formula & space group & system & theory & d(S–Ga) to the closest Ga atom [Å] & bond-stretching force constant k between S and its nearest Ga neighbor [eV/Å²] & S–Ga distance (2nd to 3rd nearest Ga atoms) [Å] & S–Ga stretching force constant for the 2nd to 3rd nearest Ga atoms [eV/Å²] \\
\hline
beta-Ga2O3 & C2/m & S on O's site, threefold (two octahedral Ga neighbors) O site, neutral & PBEsol & 2.18 & 10.6 & 2.27 & 7.1 \\